Computed values

Crystal & Symmetry & Case & Method & Remark & Result \\
\hline
rhombohedral Sc2BiAlO6 & R3 & uniaxially strained by -1% along [0001] & WC & - & energy relative to the unstrained cell 0.592 meV/atom; uniaxial stress, positive in tension -1.609 GPa \\
GaN & - & uniaxially strained by +1.5% along [11-20] & RPBE & - & energy relative to the unstrained cell 2.067 meV/atom; uniaxial stress, positive in tension 3.879 GPa \\
Zr4SSe7 & - & sheet, +1.5% biaxial strain in its plane & DFT-r2SCAN & - & energy relative to the unstrained cell 4.887 meV/atom; mean in-plane stress, positive in tension 1.216 N/m \\
tetragonal TiMo3Co8 & P-4m2 & (001) biaxial strain, ε = +1% & EAM (force field) & - & energy relative to the unstrained cell 1.814 meV/atom; mean in-plane stress, positive in tension 2.177 GPa \\
epsilon-W2C & - & (0001) biaxial strain, ε = +3% & PET-OMAD-S (machine-learned potential) & - & energy relative to the unstrained cell 23.80 meV/atom; mean in-plane stress, positive in tension 10.51 GPa \\
trigonal ordered Mg0.5Zn0.5O & P3m1 & (0001) biaxial strain, ε = +1% & revPBE & - & energy relative to the unstrained cell 1.249 meV/atom; mean in-plane stress, positive in tension 1.613 GPa \\
trigonal ZrV5CN5 & P3m1 & (0001) biaxial strain, ε = +1% & GFN1-xTB (tight binding) & doubtful: it relaxed to a cell whose proportions differ from the given one's by over 8% & energy relative to the unstrained cell 3.577 meV/atom; mean in-plane stress, positive in tension 4.009 GPa \\
rock-salt ZnO & - & (111) biaxial strain, ε = +2% & SevenNet-l3i5 (machine-learned potential) & - & energy relative to the unstrained cell 7.092 meV/atom; mean in-plane stress, positive in tension 5.487 GPa \\
rhombohedral CoNiSi4 & R-3m & ε_biax = -2.4% in the (11-20) plane, all other strains zero & PET-OMAD-S (machine-learned potential) & - & energy relative to the unstrained cell 19.58 meV/atom; mean in-plane stress, positive in tension -10.60 GPa \\
rhombohedral ordered CoGe0.25Si0.75 & R3 & (0001) biaxial strain, ε = -1.5% & DFT-PBEsol & - & energy relative to the unstrained cell 6.492 meV/atom; mean in-plane stress, positive in tension -6.539 GPa \\
orthorhombic ordered W0.5Mo0.5 & Cmmm & (001) biaxial strain, ε = +2% & EAM (force field) & - & energy relative to the unstrained cell 18.73 meV/atom; mean in-plane stress, positive in tension 9.143 GPa \\
monoclinic SnSi3CGe3 & Cm & (100) biaxial strain, ε = +1.5% & DFT-PBEsol & - & energy relative to the unstrained cell 5.445 meV/atom; mean in-plane stress, positive in tension 2.955 GPa \\
hexagonal CdS & - & (0001) biaxial strain, ε = -2.4% & revTPSS & - & energy relative to the unstrained cell 7.947 meV/atom; mean in-plane stress, positive in tension -2.068 GPa \\
monoclinic TiNbN2 & C2/m & uniaxially strained by +0.8% along [100] & PET-OMAD-S (machine-learned potential) & - & energy relative to the unstrained cell 0.586 meV/atom; uniaxial stress, positive in tension 2.436 GPa \\
trigonal ordered Hf0.5Ti0.5S2 & P-3m1 & uniaxially strained by +2.4% along [0001], zero transverse strain & r²SCAN+rVV10 & - & energy relative to the unstrained cell 0.994 meV/atom; uniaxial stress, positive in tension 0.797 GPa \\
rock-salt MgS & Fm-3m & +5.4% shear strain between [001] and [110] & PET-MAD-S 1.6 (machine-learned potential) & - & energy relative to the unstrained cell 9.001 meV/atom; shear stress 3.047 GPa \\